We ran rev-vdW-DF2 on the elementary step CH3NC(CH2)N* + * → CH2CN* + CH3N* on Al-terminated RuAl(100) and found that its d(C–N) at the transition state for the bond being cleaved is 2.07 Å, its ν‡ (magnitude of the imaginary frequency, fixed slab) is 251 cm-1, its Q_ads^TS (Bader, net) is -2.43 e and its zero-point energy correction to the forward activation energy is -0.10 eV.
We ran r2SCAN + T-matrix and Boltzmann transport on a Cl atom occupying an O lattice site (ClO) in alpha-BeO (charge +1, no free-carrier scattering, averaged over directions) (remark: this method missed its lab check on dopants that give free carriers; the defect's scattering is probably a little low) and found that its lattice thermal conductivity at 300 K for a defect concentration of 1 × 10¹⁷ cm⁻³ is 353 W/(m·K), its kL (300 K, defect conc. 1e18 cm⁻³) is 350 W/(m·K), its κ_lat(300 K) at a defect concentration of 1×10¹⁹ cm⁻³ is 319 W/(m·K), its 300 K lattice thermal conductivity at a defect density of 1E20 cm-3 is 194 W/(m·K) and its kL (300 K, defect conc. 1e21 cm⁻³) is 76.7 W/(m·K).
When a Zn atom (neighbours O at 1.93, 1.94 and 2.05 Å; H at 1.66 Å; nearest metal Zn at 2.92 Å; 1.66 Å from the defect) at interstitial H (charge -1; as H on metal; nearest metals Zn at 1.7 Å, In at 2.0 Å, In at 2.6 Å, Zn at 3.0 Å and Ga at 3.1 Å) in non-crystalline In–Ga–Zn oxide with [In]:[Ga]:[Zn] = 5:1:6 is calculated with HSE06 on r2SCAN geometries (remark: such values missed their lab check; a learned potential made the glass; usually not the lowest form at this charge), the C_Q (e²qQ/h) of ⁶⁷Zn is 9.4 MHz and the EFG asymmetry parameter η is 0.53.
We ran ωB97X-D3(BJ) on gaseous P(OEt) (name: ethoxophosphorus) and found that its internuclear separation R(P–O) is 1.621 Å.